[r2SCAN meta-GGA] Ag5Zn5Ga2 (space group C2/m): Ag–Zn nearest-neighbor distance = 2.73 Å, Zn–Ga nearest-neighbor distance = 2.74 Å, Ag–Ga nearest-neighbor distance = 2.76 Å
[r2SCAN meta-GGA] ZrNi5Sb (space group P4/mmm): Ni–Sb nearest-neighbor distance = 2.55 Å, dNN(Ni–Ni) = 2.62 Å, Zr–Ni nearest-neighbor distance = 2.62 Å
[r2SCAN meta-GGA] ScFeRh2 (space group P4/mmm): Fe–Rh nearest-neighbor distance = 2.68 Å, Sc–Rh nearest-neighbor distance = 2.68 Å
[r2SCAN+rVV10] HgRuBr2F4 (space group C2/m): Ru–F nearest-neighbor distance = 1.91 Å, Ru–Br nearest-neighbor distance = 2.48 Å, Hg–Br nearest-neighbor distance = 2.49 Å
[r2SCAN meta-GGA] Rh2MnAl (space group Fm-3m): Rh–Al nearest-neighbor distance = 2.60 Å, Rh–Mn nearest-neighbor distance = 2.60 Å
[r2SCAN+rVV10] washing soda (Na2CO3·10H2O): H–O nearest-neighbor distance = 0.97 Å, C–O nearest-neighbor distance = 1.28 Å, Na–O nearest-neighbor distance = 2.37 Å
[r2SCAN+U] Ba2TmMoO6 (space group I4/mmm): Mo–O nearest-neighbor distance = 1.91 Å, Tm–O nearest-neighbor distance = 2.19 Å, Ba–O nearest-neighbor distance = 2.94 Å
[r2SCAN meta-GGA] Pd5GaP (space group P4/mmm): Pd–P nearest-neighbor distance = 2.41 Å, Pd–Ga nearest-neighbor distance = 2.76 Å
[r2SCAN meta-GGA] EuGdMg2 (space group P4/mmm): Gd–Mg nearest-neighbor distance = 3.33 Å, Eu–Mg nearest-neighbor distance = 3.48 Å
[r2SCAN meta-GGA] CaNi3PdB (space group P6/mmm): Ni–B nearest-neighbor distance = 1.99 Å, Ni–Pd nearest-neighbor distance = 2.61 Å, Ca–Ni nearest-neighbor distance = 2.87 Å, Ca–Pd nearest-neighbor distance = 2.93 Å
[r2SCAN+rVV10] GaV2Te4 (space group C2/m): V–Te nearest-neighbor distance = 2.69 Å, Ga–Te nearest-neighbor distance = 2.96 Å
[r2SCAN meta-GGA] Sc2RuIn3 (space group P63/mmc): Ru–In nearest-neighbor distance = 2.76 Å, Sc–In nearest-neighbor distance = 3.14 Å
[r2SCAN meta-GGA] NiRuSb4 (space group P2/m): Ni–Sb nearest-neighbor distance = 2.57 Å, Ru–Sb nearest-neighbor distance = 2.63 Å
[r2SCAN+rVV10] Pb4SeCl6 (space group Cm): Pb–Cl nearest-neighbor distance = 2.85 Å, Pb–Se nearest-neighbor distance = 2.87 Å
[r2SCAN meta-GGA] CdGaAlS4 (space group I-4): Al–S nearest-neighbor distance = 2.26 Å, Ga–S nearest-neighbor distance = 2.29 Å, Cd–S nearest-neighbor distance = 2.55 Å
[r2SCAN+rVV10] C15H12S8 (space group P21/c): C–H nearest-neighbor distance = 1.09 Å, dNN(C–C) = 1.35 Å, C–S nearest-neighbor distance = 1.55 Å